Calculated properties

According to r2SCAN, Pt at the Σ3 (111)[1-10] symmetric tilt grain boundary in bcc Mo (substituting on the most compressed Mo site, one solute atom per 0.69 nm²) (remark: this method missed its lab check) has a segregation energy from a substitutional site in bulk Mo (negative if bound) of -1.42 eV.